First-principles data

We ran one-shot HSE06 on r²SCAN+rVV10 orbitals and geometries on an m-ZrO2 (010) slab in vacuum (P21/c, 6 cation layers) (adsorbate density 2 HF/27 Å² on each face) (remark: not checked against measurements; sensitive to the arrangement of H; the k-mesh can miss a band edge) and found that its electron affinity (from the bulk band edge, mean of both faces) is 3.02 eV.
When a Pca2_1 Hf0.5Zr0.5O2 (011) slab in vacuum (8 cation layers) (polar axis c, Hf and Zr in alternate planes, with 1 × (O replaced by N on the positive face and O replaced by F on the negative face) per 37 Å² cell) is calculated with HSE06 on r²SCAN+rVV10 geometries (remark: not checked against measurements; the k-mesh can miss a band edge), the electron affinity (from the bulk band edge, polarization's positive face) is 1.38 eV and the electron affinity (from the bulk band edge, polarization's negative face) is 1.51 eV.
When a free-standing (011) film of 8 cation layers cut from monoclinic (P21/c) HfO2 (with 1 × (3 O replaced by 2 N) on each face per 37 Å² cell) is calculated with one-shot HSE06 on r²SCAN+rVV10 orbitals and geometries (remark: not checked against measurements; the k-mesh can miss a band edge), the electron affinity (from the bulk band edge, mean of both faces) is 0.94 eV.